DFT results

Formula  Case  Theory  Remark  Result
amorphous SiO2 with 4.1 OH/nm²  reaction [C5H8O2]H* + RuO4 → [C5H8O2]ORuO2(OH)* at a full inhibitor layer of pivalic acid (bound by tBuCOOH + OH* → C5H9O2* + H2O; 2.8 per nm²), less one molecule per cell,, 1.45 nm² cell, gas at 10 Pa  transition-state theory on rev-vdW-DF2//r2SCAN+rVV10  not checked against measurements; one patch of a glass that a learned potential made; the slab has a lower form; with estimated vibrations  lg(r_net / s⁻¹) per site, competing pathways excluded, T = 150 °C -9.6; lg(r_net / s⁻¹) per site, competing pathways excluded, T = 250 °C -7.7; lg(r_net / s⁻¹) per site, competing pathways excluded, T = 350 °C -6.3
bare TiN(100) surface  reaction RuO4 → RuO3* + O* at a full inhibitor layer of butanethiol (bound by BuSH → C4H9S* + ½ H2; 5.6 per nm²), 1.78 nm² cell, gas at 10 Pa  transition-state theory on rev-vdW-DF2//r2SCAN+rVV10  not checked against measurements; a surface atom is drawn up, over an unknown barrier; from a constrained structure, not a true saddle; other bonds change too; the inhibitors move aside, over an unknown barrier; the reference layer relaxed to a lower form; the top may be a constrained point on the way into the layer; with estimated vibrations  lg(r_net / s⁻¹) per site, competing pathways excluded, T = 150 °C -13.5; lg(r_net / s⁻¹) per site, competing pathways excluded, T = 250 °C -10.8; lg(r_net / s⁻¹) per site, competing pathways excluded, T = 350 °C -8.9
bare Ru(0001)  reaction Ru(dmbd)(CO)3 → C9H9O3Ru* + H* (by C-H scission; Ru(dmbd)(CO)3 = tricarbonyl(2,3-dimethylbutadiene)ruthenium) at a full inhibitor layer of 3-hexyne (bound by hexyne → C6H9* + ½ H2; 3.2 per nm²), 1.57 nm² cell, gas at 10 Pa  transition-state theory on r2SCAN+rVV10  not checked against measurements; a product has no bond to the surface, and might desorb; assumes that the H is carried off; the inhibitors move aside, over an unknown barrier; with estimated vibrations  lg(r_net / s⁻¹) per site, competing pathways excluded, T = 150 °C -22.5; lg(r_net / s⁻¹) per site, competing pathways excluded, T = 250 °C -18.7; lg(r_net / s⁻¹) per site, competing pathways excluded, T = 350 °C -16.2
amorphous Si3N4 with 4.3 NH2 and 4.3 NH per nm², carrying the product of Ru(tmm)(CO)3 → Ru(tmm)(CO)2* + CO  reaction Ru(tmm)(CO)2* + H2 → RuH(CO)2(tmm·H)* (and then RuC6H8O2 leaves to the gas), 1.16 nm² cell, gas at 10 Pa  transition-state theory on HSE06-D3(BJ)//r2SCAN+rVV10  not checked against measurements; an upper limit; its edge-sharing tetrahedra may be unusually reactive; one patch of a glass that a learned potential made; the slab has a lower form  lg(r_net / s⁻¹) per site, competing pathways excluded, T = 150 °C -8.2; lg(r_net / s⁻¹) per site, competing pathways excluded, T = 250 °C -5.9; lg(r_net / s⁻¹) per site, competing pathways excluded, T = 350 °C -4.3; lg(r_net / s⁻¹) per site, competing pathways excluded, T = 450 °C -3.1
amorphous Al2O3 with 7.2 OH/nm²  reaction O-H* + Hf(NEtMe)4 → O-Hf(NEtMe)3* + HNEtMe (Hf(NEtMe)4 = tetrakis(ethylmethylamido)hafnium), 2.22 nm² cell, gas at 10 Pa  transition-state theory on r2SCAN+rVV10  this method missed its lab check on sticking probabilities; an upper limit; includes a surface proton's move; no saddle was found; one patch of a glass that a learned potential made; the slab has a lower form; with estimated vibrations  lg(r_net / s⁻¹) per site, competing pathways excluded, T = 150 °C 4.1; lg(r_net / s⁻¹) per site, competing pathways excluded, T = 250 °C 4.1; lg(r_net / s⁻¹) per site, competing pathways excluded, T = 350 °C 4.0; lg(r_net / s⁻¹) per site, competing pathways excluded, T = 450 °C 4.0
amorphous HfO2 with 6.7 OH/nm²  reaction O-H* + Hf(NMe2)4 → O-Hf(NMe2)3* + HNMe2 (Hf(NMe2)4 = tetrakis(dimethylamido)hafnium) at a full inhibitor layer of 3-hexyne (bound by hexyne + H* → C6H11*; 2.5 per nm²), 1.19 nm² cell, gas at 10 Pa  transition-state theory on optB88-vdW//r2SCAN+rVV10  not checked against measurements; a surface atom is drawn up, over an unknown barrier; an unconfirmed saddle; one patch of a glass that a learned potential made; the top may be a constrained point on the way into the layer; with estimated vibrations  lg(r_net / s⁻¹) per site, competing pathways excluded, T = 150 °C -11.9; lg(r_net / s⁻¹) per site, competing pathways excluded, T = 250 °C -10.6; lg(r_net / s⁻¹) per site, competing pathways excluded, T = 350 °C -9.8
clean Cu(111)  reaction Ru(EtCp)2 → C14H17Ru* + H* (by C-H scission; Ru(EtCp)2 = bis(ethylcyclopentadienyl)ruthenium) at a full inhibitor layer of benzotriazole (bound by benzotriazole → C6H4N3* + ½ H2; 4.7 per nm²), less one molecule per cell,, 1.48 nm² cell, gas at 10 Pa  transition-state theory on r2SCAN+rVV10  not checked against measurements; assumes that the H is carried off; the inhibitors move aside, over an unknown barrier; with estimated vibrations  lg(r_net / s⁻¹) per site, competing pathways excluded, T = 150 °C -22.8; lg(r_net / s⁻¹) per site, competing pathways excluded, T = 250 °C -18.5; lg(r_net / s⁻¹) per site, competing pathways excluded, T = 350 °C -15.6
amorphous TiO2 with 4.1 OH/nm²  reaction [C2H5O]* + Ru(tmm)(CO)3 → [C2H5O]Ru(tmm)(CO)2* + CO (Ru(tmm)(CO)3 = tricarbonyl(trimethylenemethane)ruthenium) at a full inhibitor layer of ethanol (bound by EtOH + OH* → C2H5O* + H2O; 4.1 per nm²), 1.46 nm² cell, gas at 10 Pa  transition-state theory on HSE06-D3(BJ)//r2SCAN+rVV10  not checked against measurements; an unconfirmed saddle; one patch of a glass that a learned potential made; the separated products may be too high; with estimated vibrations  lg(r_net / s⁻¹) per site, competing pathways excluded, T = 150 °C -12.9; lg(r_net / s⁻¹) per site, competing pathways excluded, T = 250 °C -10.6; lg(r_net / s⁻¹) per site, competing pathways excluded, T = 350 °C -9.0
clean W(110)  reaction HfCp(NMe2)3 → Hf(C5H5)(NMe2)2* + NMe2* (HfCp(NMe2)3 = (cyclopentadienyl)tris(dimethylamido)hafnium) at a full inhibitor layer of butylamine (bound by BuNH2 → C4H10N* + ½ H2; 6.1 per nm²), less one molecule per cell,, 1.48 nm² cell, gas at 10 Pa  transition-state theory on r2SCAN+rVV10  not checked against measurements; from a constrained structure, not a true saddle; the final products' energy is unknown; with estimated vibrations  lg(r_net / s⁻¹) per site, competing pathways excluded, T = 150 °C -88.7; lg(r_net / s⁻¹) per site, competing pathways excluded, T = 250 °C -73.1; lg(r_net / s⁻¹) per site, competing pathways excluded, T = 350 °C -62.5
clean Mo(110)  reaction MoO2Cl2 → MoOCl2* + O* at a full inhibitor layer of acetic acid (bound by AcOH → C2H3O* + O* + ½ H2; 3.9 per nm²), 1.54 nm² cell, gas at 10 Pa  transition-state theory on optB88-vdW//r2SCAN+rVV10  not checked against measurements; its electronic state is in doubt; the product can fall back, so it assumes a further step that takes 1 s; with estimated vibrations  lg(r_net / s⁻¹) per site, competing pathways excluded, T = 250 °C 4.1; lg(r_net / s⁻¹) per site, competing pathways excluded, T = 400 °C 2.8; lg(r_net / s⁻¹) per site, competing pathways excluded, T = 550 °C -0.2